tetragonal InAuI₄ [#82]
functional: r2SCAN meta-GGA
direction-averaged hole mass m_h (harmonic mean): 0.953 m₀